crystal	space group	system	theory	remark	result
InGaZnO$_4$ (space group R3m) with 1% H substitution on the O sublattice (4.9×10²⁰ cm⁻³)	-	crystal with Ga and Zn in separate layers, periodic array of neutral dopants, site beside 1 Ga and 3 Zn, at the undoped r2SCAN lattice, site symmetry 3m	r2SCAN	not checked against measurements	mean bond distance between the hydrogen atom and its first neighbours 2.099 Å; shortest nearest-neighbour bond length at the hydrogen atom 1.900 Å; longest bond length around H 2.695 Å; magnitude of the H off-centring from the lattice site 0.39 Å; average nearest-neighbor distance of the replaced atom in the undoped crystal 1.988 Å
interstitial O near the interface of amorphous HfO2 on amorphous InGa3Zn2O8	-	0.2 Å into the amorphous InGa3Zn2O8 from interface 1, bonded to 1 Hf + 1 O + 1 Zn at charge 0, bonded to 1 Hf + 1 In + 1 Zn at charge -2	HSE06	one site in one model; a metastable level; includes a wider rearrangement of the stack; the defect moves or rebonds away from this site; not converged with the cell's size; its depth differs with its charge; this method missed its lab check	defect level (-1/-2) above E$_V$ of a-InGa$_3$Zn$_2$O$_8$ 1.75 eV; E$_{CBM}$(a-InGa$_3$Zn$_2$O$_8$) − ε(-1/-2) 1.11 eV; defect level (-1/-2) above E$_V$ of a-HfO$_2$ 1.20 eV; E$_{CBM}$(a-HfO$_2$) − ε(-1/-2) 4.36 eV
Al(001)/PbTiO$_3$(001)/SrRuO$_3$(001) capacitor, listed top to bottom, with SrO-ended SrRuO$_3$ and tetragonal P4mm PbTiO$_3$, in short circuit	-	17-cation-plane film with TiO$_2$ terminations, cubic-perovskite SrRuO$_3$ and fcc Al matched to the film in-plane lattice, sharp interfaces, single domain, P pointing toward the bottom interface, planes counted from the top	r²SCAN+rVV10	not checked against measurements; an electrode reconstructed	N(E$_F$) in cation plane 13 0.40 per eV per cation; N(E$_F$) in cation plane 14 0.0054 per eV per cation; N(E$_F$) in cation plane 15 0.56 per eV per cation; N(E$_F$) in cation plane 16 0.0068 per eV per cation; N(E$_F$) in cation plane 17 0.49 per eV per cation
ZB InP	-	complex of the In vacancy and substitutional O on the P site (V$_{\mathrm{In}}$–O$_{\mathrm{P}}$), charge -1, spin 1/2, about Cs symmetry, nucleus: In with 4 P at 2.55 to 2.57 Å, 2.55 Å from the atom with the most spin	HSE06	the isotropic part lacks core polarization	¹¹⁵In isotropic hyperfine constant -100 MHz; ¹¹⁵In dipolar hyperfine coupling T (A∥ = A$_{iso}$ + 2T) -1.56 MHz
bare Ir(111)	-	Si atom (in a molecule with no bond to the surface; bonded to N and 3 C; one of 2 alike) of intact adsorbed SiMe3(NHSiMe3), coverage 0.98 per nm²	RPBE ΔSCF on r²SCAN+rVV10 geometries	its lab check passed, but had no case like this; at best metastable, as a reacted form is lower	BE(Si 2p3/2) relative to the Fermi edge with single-line experimental calibration 99.76 eV
abstraction PtF$_6$(g) + SiCl$_3$(g) → PtF$_5$(g) + SiCl$_3$F(g)	-	-	ωB97X-D3(BJ)	-	reaction entropy ΔS$_r$ (298 K, 1 bar) 13.2 J/(mol K); reaction zero-point energy change ΔE$_{ZPE}$ 0.6 kJ mol⁻¹
α-cristobalite SiO$_2$(101) with a single-silanol density of 4.9 nm⁻²	-	reaction O-AlEt2* + H2 → O-AlHEt* + C2H6 (co-reactant's ligand exchange; following O-H* + AlEt3 → O-AlEt2* + C2H6; the grafted Al is bonded to one O and one OH of the surface), computational cell spanning 1.63 nm^2	RPBE//r²SCAN+rVV10	not checked against measurements	binding energy of the reactant to the surface (negative if bound) 0.04 eV; energy of the separated products relative to the separated reactants -0.59 eV; E$_{rxn}$ at the preferred site among those considered (non-interacting reactants to non-interacting products) -0.74 eV; energy change on going from infinitely separated reactants to surface-bound products, before any desorb 0.06 eV
B1-phase GaN with Mg occupying 25% and W occupying 8.33% of cation sites	-	relaxed lattice parameters and positions (zero stress), one Ga$_{32}$Mg$_{12}$W$_4$N$_{48}$ SQS, no configurational averaging	r²SCAN+rVV10	-	volume/cation 19.36 Å3
ordered ZnSe$_{0.25}$S$_{0.75}$	P$\bar{4}$3m, cubic	substitutional C on the Se site (C$_{\mathrm{Se}}$), alloy with an ordered atomic arrangement	HSE06	-	0–0 transition energy for hole capture starting from charge state -2 1.77 eV; relaxation energy E$_{rel}$ (hole capture, initial charge -2) 0.58 eV; average phonon energy for hole capture in charge state -2 32 meV; Huang–Rhys factor S (lower bound, hole capture, q = -2) 18.0; classical activation energy for non-radiative capture of a hole by the defect with charge -2 0.62 eV; emission peak energy for radiative hole capture in charge state -2 1.20 eV
amorphous SiC:H with a hydrogen content of 42 at.% (simulation cell Si$_{40}$C$_{44}$H$_{60}$)	-	reaction Si-CH3 + H2S → Si-SH + CH4 of one molecule with one Si-CH3 bond, one representative 1.86 Å bond, the attacked silicon having 4 C neighbours and the leaving C having 3 H and 1 Si neighbours at 107°, 113° and 114° from the bond, at the transition state	r²SCAN+rVV10	the glass is a bond-switching model; the highest of 2 saddles	imaginary vibrational frequency with the remaining glass atoms frozen 101 cm-1; Si–C distance for the scissile bond (attacked to departing atom) 3.13 Å; internuclear distance r between the attacked silicon and the sulfur of the attacking molecule 3.67 Å; distance between the S of the molecule and the transferred H 2.58 Å; separation between the departing carbon and the hydrogen being transferred 1.09 Å
rock-salt ZrN	-	substitutional Li on the Zr site (Li$_{\mathrm{Zr}}$)	RPBE	not checked against measurements	one third of the trace of the isotropic elastic dipole tensor, Tr(P)/3 (positive if the defect expands the lattice) -4.9 eV
h-BN	P63/mmc	Mg on B's site next to N on B's site, at the measured lattice, charge 0, spin 1/2, about C1 symmetry, nucleus: B with 3 N at 1.44 to 1.47 Å, 2.46 Å from the atom with the most spin	r²SCAN on HSE06 geometries	-	C$_Q$(¹¹B) 3.36 MHz; spin density integrated over the atom's Voronoi cell 0.045 electrons